First-principles data

| Compound | Space group | System | Functional | Remark | Result |
|---|---|---|---|---|---|
| Al5Mo3 | P4/mmm | +1.5% shear strain between [110] and [001] | r²SCAN | - | theoretical energy band gap 0.0 eV |
| SnGeSc2Sb2S8 | C222 | +1.5% biaxial strain in the (001) plane | PBEsol | - | average volume per atom 22 Å³/atom |
| GaNiBa3O6 | R-3c | - | PBE+U | - | formation energy -2.4 eV/atom |
| CdTlI3 | Cmcm | - | PBE | doubtful | electron effective mass m* 1.11 m_0 |
| NbTaO5 | Pm | -1.5% uniaxial strain along [001] | MACE-MPA-0 (machine-learned potential) | doubtful | strain energy per atom 1.407 meV atom⁻¹; axial stress under uniaxial loading (tensile positive) -1.963 GPa |
| Al2Ga4InYN8 | Pm | - | PBEsol | - | average volume per atom 12 Å³/atom |
| Sn2Ge2Se3Te | P4/mmm | - | LDA | - | shear modulus (VRH average) 37.84 GPa; Hill-averaged Young's modulus 93.99 GPa; elastic tensor component C11 167.1 GPa; elastic tensor component C12 7.85 GPa; elastic tensor component C13 8.52 GPa; elastic tensor component C33 162.2 GPa |
| orthorhombic SiSe2 | - | +1.5% biaxial strain in the (001) plane | CHGNet 0.3.0+D3(BJ) (machine-learned potential) | - | strain energy per atom 0.982 meV atom⁻¹; average of the two in-plane principal stresses (tension taken as positive) 0.365 GPa |